Calculated properties

amorphous In-Ga oxide (In:Ga = 2:1), O atom (bonded to 3 In and 1 Ga; 3.63 Å from the defect) at an O vacancy with one H 2.8 Å away (charge -1; as H on metal; the missing O was bonded to 2 In and 2 Ga; the metals nearest to the vacant site are In at 1.8 Å, Ga at 1.9 Å, In at 2.2 Å, Ga at 2.5 Å and Ga at 3.6 Å) / r2SCAN (remark: such values missed their lab check; a learned potential made the glass; metals trap two of the electrons, and in HSE06 such forms are almost never as stable as charge +1; includes a lasting rearrangement of the glass; the sign means little, as η is near 1) / quadrupole coupling C_Q of ¹⁷O: -3.67 MHz / field-gradient asymmetry η: 0.93
ScF3(100) at its fivefold site, reaction Sc* + 3 F* + 2 C2H6(g) → Sc vacancy + ScF(C2H5)2(g) + 2 HF(g) at a top Sc atom (originally bonded to 5 F), 1.62 nm² cell / RPBE//r²SCAN+rVV10 (remark: r2SCAN+rVV10 missed its lab check on which materials etch; includes a rearrangement of the surface; the vacancy's form may be peculiar to r2SCAN+rVV10) / overall reaction energy per atom removed: 9.94 eV
the reaction Cu(hfac)(cod)(g) + 1/2 H2(g) → Cu(s) + Hhfac(g) + cod(g), Hhfac: hexafluoroacetylacetone (enol), cod: 1,5-cyclooctadiene, hfac: hexafluoroacetylacetonate / ωB97M(2) with measured sublimation enthalpies (remark: the same calculation in ωB97M-V missed its lab check) / reaction enthalpy at 298 K: 0.46 eV
gas-phase reaction MoH2Cp2 + Si(NH2)(OSiH3)3 → MoH(NHSi(OSiH3)3)Cp2 + H2, second reactant: a molecular model of an amino group on oxide; surface modeled: silicon oxynitride / ωB97X-D3(BJ) / activation entropy at 298 K and 1 bar (from separated reactants, singlet path): -218.7 J/(mol K) / zero-point contribution to the activation enthalpy (from separated reactants, singlet path): -4.4 kJ/mol
amorphous SiO2 with one OH group to six Si (modelled as Si36O75H6), reaction Si-O + CH3OH → Si-OCH3 + H-O of one molecule with one Si-O bond, at one 1.61 Å bond picked as typical, with the attacked Si bonded to 4 O, and the leaving O to 2 Si at an angle of 156° to the bond / rev-vdW-DF2 on r²SCAN+rVV10 geometries (remark: barely checked against measurements; the glass is a bond-switching model; probably about 0.2 eV too low, to judge by coupled cluster on molecules) / transition-state energy (relative to the free gas and the empty glass): 1.43 eV / activation barrier (from the molecule's lowest state beside the bond): 1.81 eV
gaseous ZrEtCl2, name: dichloro(ethyl)zirconium / binary-encounter-Bethe (BEB) theory on G0W0 levels//ωB97X-D3(BJ) (remark: not checked against measurements) / total electron-impact ionization cross section at 50 eV: 17.6 Å² / total electron-impact ionization cross section at 70 eV: 18.2 Å² / total electron-impact ionization cross section at 100 eV: 17.4 Å² / total electron-impact ionization cross section at 200 eV: 13.4 Å² / total electron-impact ionization cross section at 500 eV: 7.68 Å² / total electron-impact ionization cross section at 1000 eV: 4.61 Å²
β-ZrF4(100), ligand transfer F* + AlCl(CH3)2 → CH3* + AlFCl(CH3), which hands CH3 to a top Zr atom (originally bonded to 6 F; already with 1 CH3 in place of as many F), 1.54 nm² cell / r²SCAN+rVV10 (remark: the product has a lower form) / length of the new C-Zr bond in the product: 2.19 Å
hydroxylated α-Al2O3(0001) surface bearing 15.3 bridging OH per nm², reaction O-H* + Pt(acac)2 → O-Pt(acac)* + Hacac (first ligand exchange), 1.37 nm² cell / HSE06-D3(BJ)//r²SCAN+rVV10 (remark: r2SCAN+rVV10 missed its lab check on barriers) / activation barrier (from the adsorbed state): 2.12 eV / transition-state energy (relative to the separated reactants): 0.42 eV / reverse barrier (from an intermediate): 0.74 eV / overall barrier (largest rise from any state to a later one, desorption included): 2.12 eV
α-cristobalite SiO2(101) surface with 4.9 single silanol groups per nm², C atom (in C6H16O4V; bonded to 3 H and C; one of 4 alike) of the adsorbed product of the step O-VO(OiPr)2* + H2O → O-V(OH)2(OiPr)2* (earlier: VO(OiPr)3 binds at O-H and loses OiPr as iPrOH), coverage 0.61 per nm² / HSE06 ΔSCF on r²SCAN+rVV10 geometries (remark: not checked against measurements; the product may have lower forms) / core-level C 1s binding-energy shift (relative to C bonded to 3 H and C in gaseous VO(OiPr)3): -0.18 eV
reaction HCOOH* → HCO* + OH* on Rh(211) precovered with 1.7 (MeCp) per nm², 1.78 nm² cell / r²SCAN+rVV10//rev-vdW-DF2 (remark: the same calculation in rev-vdW-DF2 missed its lab check on clean surfaces' barriers; the layer has a lower arrangement that the search missed; the slab's lower magnetic state isn't used) / activation barrier from the adsorbed reactant: 0.54 eV
amorphous In-Ga-Zn oxide (In:Ga:Zn = 4:1:1), metal atom (of those within 4 Å) whose 1s level changes most at interstitial H (charge +1) / r²SCAN ΔSCF (remark: not checked against measurements; a learned potential made the glass; some sites include a lasting rearrangement of the glass) / scatter (1σ) of the core-level Zn 2p binding-energy shift (over 4 sites where that is Zn): 0.41 eV
Y,H-codoped monoclinic ZrO2 (P21/c) with Y on 6.25% of cation sites and H on 3.12% of anion sites, stress-free, one quasi-random Zr30Y2O62H2 cell / PBEsol (remark: not checked against measurements) / energy relative to the polar Pca21 phase: -45.6 meV per formula unit
H-passivated 4H-SiC(0001) with one H per top-layer Si atom, band of the symmetric Hf-N stretch of N bonded to two C and Hf (mixed with the rock of CH3 bonded to N; symmetric N-C stretch of CH3 bonded to N; one mode per cell) at the reacting site after the step Si-H* + Hf(NMe2)4 → Si-Hf(NMe2)3* + HNMe2, 1.0 nm² cell / r²SCAN+rVV10 (remark: not checked against measurements; the product may have lower forms) / infrared intensity (per cell, field normal to the surface): 1.3 km/mol
Mo (Im-3m), periodically ordered alloy containing 1 Sb_Mo per 16 Mo lattice sites, neutral Mo15Sb cell of symmetry Pm-3m, in tension along [100], other stresses relaxed / r2SCAN / transverse strain (perpendicular to the load and to [010], at 1% tensile strain): -0.3 % / transverse strain (perpendicular to the load and to [010], at 2.5% tensile strain): -0.7 % / transverse strain (perpendicular to the load and to [010], at 5% tensile strain): -1.4 % / transverse strain (perpendicular to the load and to [010], at 7.5% tensile strain): -2.1 % / transverse strain (perpendicular to the load and to [010], at 10% tensile strain): -2.9 % / transverse strain (perpendicular to the load and to [010], at 12.5% tensile strain): -3.7 %
reaction Ru(EtCp)(dmpd)* → Ru(EtCp)* + dmpd* on Ru(0001) precovered with 7.5 NH per nm², 1.59 nm² cell, dmpd: 2,4-dimethylpentadienyl / harmonic transition-state theory on RPBE//rev-vdW-DF2 (remark: the layer has a lower arrangement that the search missed; DFT didn't follow the whole path; may be too fast, as any rise to the separated fragments isn't counted) / log10 of the reaction probability per collision from the gas (300 °C, if the layer doesn't block it): -35.9
Si, vacancy–Li complex (V_{Si}–Li_{i}), charge +1, spin 1, about C3v symmetry, nucleus: Si with 4 Si at 2.35 to 2.36 Å, 3.69 Å from the atom with the most spin, mean of 6 alike / HSE06 (remark: the isotropic part lacks core polarization) / isotropic ²⁹Si hyperfine coupling a: -8.17 MHz / axial ²⁹Si hyperfine coupling b (A∥ = a + 2b): -2.33 MHz